Computed values

Q: What does PBEsol on HSE06 geometries give for the W–Si complex (WHf–SiHf) in HfO$_4$Zr (space group Pc, No. 7) (polar orthorhombic phase, Hf and Zr in alternate (001) planes, charge +1, spin 1/2, about C1 symmetry, nucleus: O with 1 W at 2.08 Å and 2 Zr at 2.11 to 2.17 Å, 2.08 Å from the atom with the most spin)?
A: The isotropic ¹⁷O HFCC is 0.40 MHz, the uniaxial hyperfine constant b of the oxygen-17 nucleus (A∥ = a + 2b) is -5.55 MHz, the eQV_zz/h at the ¹⁷O nucleus is -1.52 MHz and the ∫(ρ↑ − ρ↓) dV over the atom's Voronoi cell is 0.044 electrons.

Task: estimate the r2SCAN+rVV10//rev-vdW-DF2 result for SiH$_2$CH$_3$(ads) on Si-terminated t-WSi$_2$(112) (Cl precoverage = 8.0 nm⁻²) (supercell area of 1.24 nm²) (remark: the same calculation in rev-vdW-DF2 missed its lab check on clean surfaces; the surface itself rearranges; the layer rearranges into a higher form than its reference, and a lower one may exist; an adsorbed state may be short-lived; the layer has a lower arrangement that the search missed; may include a further rebuilding of the surface).
Answer: E$_{ads}$ − E$_{ads}$(clean surface), positive if weaker 0.75 eV

Task: estimate the DFT-r2SCAN result for interstitially incorporated Rh in amorphous Nb$_2$O$_5$ (charge state -1, averaged over the lowest-energy site in each cell) (remark: this method missed its lab check; a learned potential made the glass).
Answer: d$_{NN}$ of Rh 2.06 Å

Q: What does PBEsol on rescaled r2SCAN geometries give for cleavage fracture on (211) planes in CoSi$_2$ (space group Fm$\bar{3}$m, No. 225) (fluorite structure, cleaved between atomic layers 1.08 Å apart, both surfaces terminated by Co and Si) (remark: not checked against measurements)?
A: The relaxed work of separation W$_{sep}$ in the 1×1 surface cell (both surfaces combined) is 4.18 J/m2, the ideal work of separation W$_{sep}$ to create two unrelaxed surfaces is 4.54 J/m2 and the rigid-block cohesive strength estimated at the separation of maximum traction in r2SCAN is 31.1 GPa.

Task: estimate the LDA on r2SCAN+rVV10 geometries result for a free-standing (001) slab of polar orthorhombic (Pca21) ZrO$_2$ with 6 cation layers (polar axis along c, 1×2 supercell, positive face with 2 added OH⁻ and negative face with 2 added H⁺, 1 substitutional La on Zr and 1 interstitial H per 53 Å² cell, dopants in the outermost cation plane on the negative side) (remark: the same calculation in r2SCAN+rVV10 missed its lab check; includes a rearrangement of a face with the dopants in the middle).
Answer: energy of segregation from the slab's innermost layers (negative when energetically favourable) -1.684 eV per La

Q: What does r2SCAN+rVV10 on rev-vdW-DF2 geometries give for an ordered monolayer of the alcohol C8H18O (R-OH → RO* + ½ H2, R = octyl) on bare Rh(111) (4.02 molecules per nm², 1 per cell) (remark: not checked against measurements)?
A: The energy change per molecule on reaction of the gas with the uncoated surface (negative if energy is released) is -1.10 eV and the surface work function prior to functionalisation is 5.24 eV.

Q: What does HSE06 ΔSCF on r2SCAN+rVV10 geometries give for a surface Ta atom (bonded to 6 O; 3.8 Å below the adsorbate-free surface's top heavy atom) beside the adsorbed product of the step O-H* + O-Ta(NtBu)(NEt2)2* → (O)2Ta(NtBu)(NEt2)* + HNEt2 (earlier: Ta(NtBu)(NEt2)3 binds at O-H and loses NEt2 as HNEt2) on amorphous Ta$_2$O$_5$ with 4.7 OH groups/nm² (adsorbate coverage of 0.79 per nm²) (remark: its lab check passed, but had no case like this; one small patch, and a learned potential made the glass; the surface is metastable, as it has a lower form; its calibration, in a metal, may not carry over; the product may have lower forms; less sure for a transition metal in a compound)?
A: The Ta 4f7/2 core ionization energy (relative to the vacuum level of the surface with no adsorbate, calibrated using one experimental peak) is 31.11 eV.

Task: estimate the binary-encounter-Bethe (BEB) theory on G0W0 levels//ωB97X-D3(BJ) result for gaseous B(OH2) (name: aquaboron) (remark: not checked against measurements).
Answer: total ionization cross section at an incident electron energy of 50 eV 5.46 Å², total ionization cross section at an incident electron energy of 70 eV 5.54 Å², total ionization cross section at an incident electron energy of 100 eV 5.24 Å², total ionization cross section at an incident electron energy of 200 eV 4.06 Å², total ionization cross section at an incident electron energy of 500 eV 2.36 Å² and total ionization cross section at an incident electron energy of 1000 eV 1.43 Å²

Q: What does PBEsol (partly with r2SCAN force constants) + T-matrix and Boltzmann transport give for As in an interstitial position ($\mathrm{As_{i}}$) in baddeleyite-type HfO$_2$ (q = +3, defect density 1×10²⁰ cm⁻³, without phonon-carrier scattering, orientational average) (remark: the same calculation in r2SCAN missed its lab check on dopants that give free carriers; the defect's scattering is probably a little low; the host's anharmonic force constants fit less well than usual)?
A: The lattice thermal conductivity at 300 K with a boundary scattering length of 20 nm is 4.14 W/m-K, the lattice thermal conductivity at 300 K with a boundary scattering length of 100 nm is 6.04 W/m-K and the lattice thermal conductivity at 300 K with a boundary scattering length of 1000 nm is 8.35 W/m-K.

Q: What does DFT-r2SCAN give for Ti diffusion along the coincidence interface of Ru(0001) with Ti-terminated TiN(111) (16:13 surface unit cells, twist angle 13.9°, in-plane strain in TiN of 0.3% and 0.3%) (remark: this method missed its lab check; an idealized interface)?
A: The E$_m$ of the substitutional Ti–Ru vacancy pair along [2$\bar{1}$$\bar{1}$0] is 2.49 eV and the E$_m$ of the substitutional Ti–Ru vacancy pair along [01$\bar{1}$0] is 2.49 eV.

Task: estimate the optB88-vdW//rev-vdW-DF2 result for the dissociation of adsorbed C$_2$H$_6$ into adsorbed C$_2$H$_5$ and H on Si/Ti-terminated C54 TiSi$_2$(131) (a < b < c setting) (remark: not checked against measurements).
Answer: reaction energy at infinite separation of the adsorbed species 0.29 eV

Q: What does r2SCAN+rVV10 give for a (001)-oriented ferroelectric PbTiO$_3$ film (P4mm) sandwiched between short-circuited VN(001) electrodes (slab of 16 cation planes, bottom termination TiO$_2$, top termination PbO, rock-salt VN electrodes adopting the film's in-plane lattice constant, abrupt, single-domain) (remark: not checked against measurements; the electrode is strained by up to 5.3%; carriers spilled into the film in r2SCAN+rVV10, so barriers and fields reflect a pinned band edge, not the interface)?
A: The bias V$_{TE}$ on the top electrode for degenerate ±P states (linear approximation) is -0.15 V.

Q: What does DFT-r2SCAN give for the Sn–Be complex (SnGa–BeGa) in AsGa (charge 0, Cs symmetry, local vibrational mode: the highest of 3)?
A: The ω$_{harm}$ is 479 cm⁻¹ and the vibrational wavenumber in the harmonic approximation using a cell with 64 sites and a single k point is 487 cm⁻¹.

Task: estimate the LAK on r2SCAN geometries result for an O atom (bonded to 3 In; 3.23 Å from the defect) at interstitial H (charge +1; as a hydroxyl; nearest metals In at 2.5 Å, In at 2.6 Å, In at 2.8 Å, Ga at 2.8 Å and In at 3.1 Å) in amorphous In-Ga mixed oxide with a molar In-to-Ga ratio of 2:1 (remark: such values missed their lab check; a learned potential made the glass).
Answer: ¹⁷O QCC (C_Q) 5.06 MHz

Q: What does transition-state theory on rev-vdW-DF2//r2SCAN+rVV10 give for the etch step Br2(g) → Br (on a further Si) + Br (on a further Si), with the surface's Si-Si parted, and Si-H formed (the first reaction of Br2 near the Si-Si back bond of (*Si)SiBr3; once the site has reacted with 2 HBr) on (2×1) Si(100) with one hydrogen atom chemisorbed on each atom of the surface dimers (cell area 1.18 nm²) (remark: r2SCAN+rVV10 missed its lab check on barriers; another bond may react more easily)?
A: The common logarithm of the rate in s⁻¹ per empty site for crossing the barrier from the gas at 1 Torr and 25 °C is -8.4, the common logarithm of the rate in s⁻¹ per empty site for crossing the barrier from the gas at 1 Torr and 250 °C is -4.2, the common logarithm of the rate in s⁻¹ per empty site for crossing the barrier from the gas at 1 Torr and 600 °C is -1.8, the log₁₀[k(25 °C)/s⁻¹] for reaction from the adsorbed complex is -4.4, the log₁₀[k(250 °C)/s⁻¹] for reaction from the adsorbed complex is 2.4 and the log₁₀[k(600 °C)/s⁻¹] for reaction from the adsorbed complex is 6.1.

Task: estimate the DFT-r2SCAN result for Ca segregated at the Σ9 (114)[1$\bar{1}$0] symmetric tilt grain boundary in bcc Mo (area per solute atom of 0.84 nm²) (remark: this method missed its lab check).
Answer: min E$_{seg}$ vs. substitutional solute in bulk Mo (E$_{seg}$ < 0: segregation favored) -2.55 eV